First-principles data

* KSrAsO4·8H2O (I41md): r²SCAN shifted to the HSE06 gap refractive index for 589 nm light polarised normal to the c axis 1.52, refractive index n$_c$ at 589 nm 1.51